{"compound": "3C-carborundum", "system": "Cl at the C position (Cl_C), q = +3, defect density 1×10²⁰ cm⁻³, without phonon-carrier scattering", "method": "PBEsol (partly with r2SCAN force constants) + T-matrix and Boltzmann transport", "remark": "the same calculation in r2SCAN missed its lab check on dopants that give free carriers; the defect's scattering is probably a little low; may not be converged in the phonon mesh; from a small supercell, whose images affect the defect strongly", "reduction in lattice thermal conductivity at 300 K [%]": 51, "additional thermal resistivity at 300 K [m K/kW]": 2.2}